Simulation summary

SnIn2Ag8 in P-1, neutral tin antisite on the indium site (Sn_In), 33-atom simulation cell by GGA-PBEsol → density of states within about 0.4 eV of the Fermi energy 0.281 states/eV per atom
MgCa5 in P-62m, neutral native magnesium interstitial (Mg_i), 36-atom simulation cell by GGA-PBEsol → density of states within about 0.4 eV of the Fermi energy 1.178 states/eV per atom
RuZr5 in C2/m by optB88-vdW → density of states within about 0.2 eV of the Fermi energy 1.225 states/eV per atom
Zn4CuMg5 in P4/mmm, neutral oxygen at an interstitial site (O_i), 40-atom supercell, referenced to the pure elements by HSE (remark: doubtful: it includes the strain energy of another functional's geometry) → formation enthalpy -2.99 eV